DFT-r2SCAN gives an O vacancy holding one H (charge 0; as H on metal; the missing O was bonded to 3 In; nearest metals In at 2.0 Å, In at 2.1 Å, Ga at 2.4 Å, In at 2.6 Å and Ga at 3.1 Å) in amorphous In-Ga-Zn oxide (In:Ga:Zn = 2:3:1) (remark: not checked against measurements; a learned potential made the glass; it may ionize in a larger cell; this form is never the stable one in HSE06) a standard deviation of the full EPR spectrum due to In, Ga and H hyperfine splittings of 114.8 mT, a residual In, Ga and H hyperfine-induced ESR width without the dominant nucleus (SD of the full spectrum about its centre) of 32.8 mT and an unpaired-spin participation ratio relative to the cell size (about 170 atoms) of 0.034.
ωB97X-D3(BJ) gives SiH2(N(CH3)2)(OH) + H2O → SiH(N(CH3)2)(OH)2 + H2 (gas phase) a Si–H interatomic distance for the bond that reacts in the first reactant of 1.49 Å, a Mayer bond order (MBO) of the reactive Si–H bond in the first reactant of 0.94, an atomic charge of Si in the first reactant from Hirshfeld population analysis of 0.41 e, a d(H–O) of the reacting bond in the second reactant of 0.96 Å and a Mayer bond order in reactant 2 of the H–O bond involved in the reaction of 1.00.
DFT-r2SCAN predicts that amorphous indium zinc oxide (In:Zn = 1:3 in atomic ratio) with interstitial oxygen (site hosting a peroxo group at defect charge 0, one O having Zn neighbors at 1.98 and 2.00 Å, its partner Zn at 1.99 Å and In at 2.14 Å) (remark: a learned potential made the glass; not checked against measurements, and a related check on crystals missed; a single hole may be bound too weakly; one site in one model; includes a lasting rearrangement of the glass) has a transition level ε(1-/0) measured down from the CBM of 0.22 eV, a transition level ε(2-/1-) measured down from the CBM of 0.67 eV, an acceptor ionization energy (1-/0) of 0.79 eV and a transition level ε(2-/1-) measured from the VBM of 0.35 eV.
DFT-HSE06 predicts that a non-defective Hf-O bond near the HfSiO4-on-Si(001) interface (1.4 Å into the amorphous HfSiO4 from interface 1, the upper (001) face of Si against HfSiO4, total charge 0, reaction: Hf-O + H2O → Hf-OH + H-O) (remark: one path at one site in one model; the bonds that change differ from those named; not checked against measurements) has a ΔE‡ (forward) of 1.64 eV, a reverse activation energy of 0.49 eV and an energy of reaction (final minus initial state) of 1.15 eV.
DFT-r2SCAN predicts that the Si_Al-O_i pair in RuAl [Pm-3m, no. 221] (CsCl-type structure, 108-site supercell, separation 3.36 Å, no shared host neighbours, O with 2 Al neighbours) (remark: not checked against measurements) has an E_bind (> 0 attractive, < 0 repulsive) of -0.066 eV.
transition-state theory on RPBE with PBEsol's prefactor predicts that a single Ag adatom at an A step (with a square microfacet) of Ru(0001) (remark: the same calculation in r2SCAN+rVV10 missed its lab check on barriers) has a rate constant k(25 °C) per path for hops along the step's lower edge of 4.3e+08 s⁻¹, a rate constant k(100 °C) per path for hops along the step's lower edge of 2.5e+09 s⁻¹, a rate constant k(250 °C) per path for hops along the step's lower edge of 1.9e+10 s⁻¹ and a rate constant k(400 °C) per path for hops along the step's lower edge of 5.9e+10 s⁻¹.
ωB97M-V//r2SCAN+rVV10 gives InMe3 adsorbed on GaN(0001), with H on three in four of the top Ga atoms (coverage 0.95 per nm², intact) (remark: not checked against measurements; the slab has an unscreened polarization field; at best metastable, as a reacted form is lower in r2SCAN+rVV10; a bond of the surface opens) an electronic adsorption energy ΔE_ads, exothermic negative of -1.43 eV.
rev-vdW-DF2 predicts that the elementary step CH3NCH* → CH2NCH* + H* on the Al/Cu-terminated η2-CuAl(001) surface, with cell axes ordered b < c < a (remark: the barrier may be too low, as DFT didn't follow the whole path) has a C–H distance in the transition state, breaking bond of 2.05 Å, a rigid-slab imaginary frequency at the first-order saddle point, given as a positive number of 145 cm⁻¹, a net Bader charge on the adsorbate in the activated complex of -1.76 e and an E_ZPE(TS) − E_ZPE(IS) of -0.17 eV.
DFT-r2SCAN gives missing O atom with N added, near the boundary of amorphous SiO2 on amorphous InGaZnO4 (a-InGaZnO4 side of interface 1, d = 3.3 Å) (remark: one site in one model; includes a wider rearrangement of the stack; a lower structure may be missing; the passivant doesn't stay bonded at the defect; an unsure charge correction; not checked against measurements) a nitrogen binding energy (positive when bound, relative to the free atom) for E_F at the top of the valence band of amorphous InGaZnO4 of 7.02 eV and a binding energy E_b referenced to an isolated N atom, positive for a bound state, for the Fermi level at the middle of the amorphous InGaZnO4 band gap of 4.76 eV.
PBE0-D3(BJ)//ωB97X-D3(BJ) predicts that the product complex of the gas-phase reaction Mo(N(CH3)2)4 + cyclo[NHSiH2NHSiH2] → Mo(cyclo[NSiH2NHSiH2])(N(CH3)2)3 + HN(CH3)2 (singlet; second reactant: a molecular model of a silazane ring of two Si; surface modeled: silicon nitride) (remark: not checked against measurements; a structure keeps a stray imaginary mode) has an enthalpy relative to the separated reactants at 298 K of -45.5 kJ/mol.
DFT-PBEsol gives the band of the antisymmetric deformation of CH3 bonded to Si (6 modes per cell) at the reacting site after the step O-H* + SiMe3(NMe2) → O-SiMe3* + HNMe2 on a-HfO2 (6.7 OH/nm²) (cell area 1.2 nm²) (remark: such values missed their lab check in r2SCAN+rVV10; one small patch, and a learned potential made the glass; the product may have lower forms) an intensity-weighted average harmonic wavenumber of 1388 cm⁻¹.
DFT-r2SCAN predicts that a Cl dopant on a C site paired with a P dopant on a Si site in 4H-SiC [P63mc, no. 186] (4H polytype, charge +1, Cs symmetry, atom: the defect's P, with 3 C and 3 Si as neighbours) has a largest eigenvalue of the on-site force-constant matrix (all other atoms held fixed) of 31.9 eV/Å², an intermediate principal value of the onsite force-constant tensor Φ_ii (all other atoms clamped) of 31.5 eV/Å² and a smallest eigenvalue of the on-site force-constant matrix with all other atoms held fixed of 17.6 eV/Å².
rev-vdW-DF2//r2SCAN+rVV10 gives the removal of one surface atom as RhI(g) on bare Rh(111) following iodine adsorption, 8.0 × 10¹⁴ cm⁻² I added (0.75 nm² surface cell) (remark: not checked against measurements; an upper bound; r2SCAN+rVV10's magnetism here may be an artefact) a removal energy of the most easily removed site found, with surface species providing any ligands of 5.11 eV.
rev-vdW-DF2 gives atomic B on the Al-terminated NiAl(100) surface (1.5 B atoms/nm², most stable site) (remark: this method missed its lab check on pure metals; the clean slab may be magnetic) a B chemisorption energy (gas ref. BH3 − 3/2 H2, exothermic negative) of -1.10 eV.
HISS predicts that a Ga vacancy near the interface of SiO2 on the polar faces of GaN (GaN (0001) Ga-face against SiO2, interface 1, 6.0 Å into GaN, site bonded to 4 N) (remark: one site in one model; not converged with the cell's size; an unsure charge correction; the same calculation in HSE06 missed its lab check) has a U_eff (q = -1) of 0.52 eV and a U_eff (q = -2) of 0.46 eV.
HSE06 on r2SCAN geometries gives an O atom (bonded to 4 In; 3.98 Å from the defect) at an O vacancy holding one H (charge +1; as H on metal; the missing O was bonded to 3 In; nearest metals In at 2.0 Å, In at 2.0 Å, In at 2.2 Å, Zn at 3.3 Å and In at 3.6 Å) in amorphous oxide of In and Zn in the atomic ratio 5:1 (remark: such values missed their lab check; a learned potential made the glass) a ¹⁷O quadrupole coupling constant (C_Q) of -3.20 MHz.
HSE06 + one-dimensional multiphonon theory predicts that Pb on Ga's site in beta-Ga2O3 [C2/m] (on the Ga site with 6 O neighbours at a mean 2.00 Å, net spin 0 μB at charge +1 and 1 μB at charge 0) (remark: one charge is never the lowest (negative U); from an extrapolated curve; near or past the s-wave limit, so it only shows fast capture; such values missed their lab check badly, and real capture can be far faster) has a direct MPE electron capture cross section at 300 K (initial charge +1) of 1.3e-12 cm², a direct MPE electron capture cross section at 150 K (initial charge +1) of 2.5e-12 cm², a direct MPE electron capture cross section at 450 K (initial charge +1) of 8.5e-13 cm², a C_n (300 K, direct multiphonon capture, defect charge q = +1 before capture) of 2.9e-05 cm³/s and an E_a of the electron capture cross section around 300 K, defect initially in charge state +1 of -0.02 eV.
PBEsol on HSE06 geometries gives a Ga dopant on a Si site paired with a Ge dopant on a Si site in alpha-quartz SiO2 [P3221, no. 154] (charge +1, spin 1, about C1 symmetry, nucleus: Ge with 4 O at 1.70 to 1.83 Å, part of the defect, 1.83 Å from the atom with the most spin) (remark: not a gapped ground state in this method) an e²qQ/h of ⁷³Ge of -36.3 MHz and an integrated spin magnetization in the atom's Voronoi volume of -0.007 electrons.
r2SCAN+rVV10 predicts that the band of the bend of NH bonded to two Si (the 3rd highest in wavenumber of 3 such; one mode per cell) at the reacting site after the step N-HfCl3* + NH3 → N-HfCl2(NH2)* + HCl (earlier: HfCl4 binds at N-H and loses Cl as HCl) on β-Si3N4(0001) with 6.0 NH2 and 6.0 NH per nm² (1.5 nm² cell) (remark: the product may have lower forms; less sure, as it couples to atoms that were held) has a band composition (share of the assigned motion) of 55 %.
DFT-r2SCAN gives the Zr_Cu–F_Cu defect pair in Cu [Fm-3m, no. 225] (108-site supercell, 4.24 Å apart on lattice sites 3.57 Å apart, no shared host neighbours) (remark: this method missed its lab check on indium's pairs in Cu and Ag; the interaction reaches far, so further shells and periodic images may matter) an E_bind (> 0 attractive, < 0 repulsive) of -0.103 eV.
DFT-r2SCAN gives an O atom (bonded to 3 In and 1 Ga; 2.48 Å from the defect) at interstitial H (charge +1; as a hydroxyl; nearest metals In at 2.6 Å, In at 2.6 Å, In at 2.8 Å, Ga at 2.8 Å and Ga at 3.0 Å) in amorphous oxide of In and Ga in the atomic ratio 2:1 (remark: not checked against measurements; a learned potential made the glass; without the cell's charged background, about 0.2 eV higher per unit of positive charge; with the core hole its sign may differ) an initial-state ΔBE(O 1s) vs. the O mean in the defect-free film of 0.17 eV and a defect-induced initial-state shift in the O 1s binding energy of the same atom of 0.10 eV.
DFT-r2SCAN predicts that Mg migration by the interstitial mechanism in Ta2AlC [P63/mmc] (remark: not checked against measurements) has a migration barrier within the (001) plane of 0.50 eV, an upper limit on the migration energy for diffusion in all three dimensions of 8.68 eV and a solution energy at the highest saddle point, relative to bulk Mg of 3.49 eV.
optB88-vdW//rev-vdW-DF2 gives the reaction Si3H8* + Cl* → SiH3SiH2SiH2* + HCl* on Ni-terminated δ-Ni2Si(100) (axes b < a < c) precovered with 5.7 Cl per nm² (surface cell area 1.05 nm²) (remark: not checked against measurements; an adsorbed state may be short-lived; it may split as it lands; an adsorbate has partly split) a reaction energy E_rxn, non-interacting separate adsorbates of -0.04 eV.
HSE06 ΔSCF on r2SCAN+rVV10 geometries predicts that a Si atom (bonded to 2 H and 2 Cl, and to O of the surface) of intact adsorbed SiH2Cl2 on hydroxylated wurtzite ZnO(0001), with 5.6 bridging OH per nm² (coverage 0.92 per nm²) (remark: not checked against measurements; the slab has an unscreened polarization field; at best metastable, as a reacted form is lower; a bond of the surface opens) has a binding-energy shift ΔE_B of the Si 2p3/2 level from that of Si bound to 2 H and 2 Cl in gaseous SiH2Cl2 of -3.48 eV.